Calculated properties

At the PBEsol level, rhombohedral ordered Hf₀.₇₅Zr₀.₂₅Mo₂ [R3m, rhombohedral] shows a lowest ω_opt(Γ) (< 0 if imaginary) of 86.30 cm^-1.

According to revPBE, rhombohedral ordered RuGe₀.₂₅Si₀.₇₅ [R3, rhombohedral] has a mean atomic volume of 14 Å³ per atom.

According to RPBE, CuPt-ordered GaP₀.₅As₀.₅ has a lowest ω_opt(Γ) (< 0 if imaginary) of 69.37 cm^-1.

At the PBE+D3(BJ) level, CuC5N3H4S [P21] (+0.5% biaxial strain in the (001) plane) shows a calculated bandgap of 1.3 eV.

At the mBJ level, Cd4Te3Se [P-43m] (+5.4% shear strain between [001] and [110]) shows a harmonic mean of the directional hole effective masses of 0.338 m_0.

According to PBEsol, trigonal MoW₂Ta₂N₅ [P3m1, trigonal] has a mean atomic volume of 10 Å³ per atom.

According to PET-OMAD-S+D3(BJ) (machine-learned potential), rhombohedral ordered Sc₀.₈Al₀.₁In₀.₁N [R3̄m, rhombohedral] (P = 12 GPa) has a mean atomic volume of 10 Å³ per atom.

At the PBEsol level, monoclinic MoHfTi₂C₄ [C2/m, monoclinic] (uniaxial strain ∥ [010]: +2.4%) shows a mean atomic volume of 11 Å³ per atom.

At the PET-OMat-S (machine-learned potential) level, Ge5C3 [P-43m] shows a bulk elastic modulus of 125 GPa.

At the AM05 level, TaP [P-6m2] shows a DOS near E_F (about ±0.2 eV) of 0.152 states/eV per atom and a mean Fermi speed of 4.088 10⁵ m/s.

At the PBEsol+D3(BJ)-ATM level, rock-salt MgS [Fm3̄m, cubic] (P = 2.5 GPa) shows a calculated bandgap of 2.8 eV.

At the PET-MAD-S 1.6 (machine-learned potential) level, monoclinic Hf₃Ti₂Zr₂Si₅ [C2, monoclinic] (P = 6 GPa) shows a mean atomic volume of 17 Å³ per atom.